{"compound": "vacancy of S beside a vacancy of S across the layer in free-standing monolayer 2H-MoS2", "method": "HSE06 hybrid DFT", "stable charge state at midgap Fermi level [e]": 0.00, "highest stable charge state [e]": 0.00, "stable charge state, min. [e]": -1}
{"compound": "Ga on W's site in free-standing monolayer 2H-WS2", "method": "r2SCAN+rVV10", "stable charge state at midgap Fermi level [e]": 0.00}
{"compound": "V_Se in free-standing monolayer 2H-WSe2", "method": "r2SCAN+rVV10", "stable charge state at midgap Fermi level [e]": 0.00}
{"compound": "S_N defect in a freestanding h-BN monolayer", "method": "rev-vdW-DF2", "stable charge state at midgap Fermi level [e]": 1}
{"compound": "substitutional Ta on the Mo site in freestanding 2H-MoSe2 monolayer", "method": "r2SCAN+rVV10", "stable charge state at midgap Fermi level [e]": -1}